Simulation summary

| Crystal | Case | Functional | Remark | Mean bond length in cation layer 1 (counted from the surface, mean of both faces) [Å] | Mean bond length in cation layer 2 (counted from the surface, mean of both faces) [Å] | Mean bond length in cation layer 3 (counted from the surface, mean of both faces) [Å] |
|---|---|---|---|---|---|---|
| t-ZrO₂ (001) slab in vacuum (P42/nmc, 6 cation layers) | indexed to lattice parameters 3.6, 3.6 and 5.2 Å, both faces N-substituted, each with 1 × (2 N for 3 O) per 26 Å² cell | r2SCAN+rVV10 | not checked against measurements; it may have no barrier to the lower form; only metastable | 2.010 | 2.171 | 2.157 |
| vacuum-separated HfO₂ (111) slab containing 5 cation planes and constructed from the nonpolar orthorhombic structure (space group Pbcn) | indexing cell 4.9 Å × 5.7 Å × 5.2 Å, HF uptake of 1 per 48 Å² per side | r2SCAN+rVV10 | not checked against measurements | 2.052 | 2.081 | 2.080 |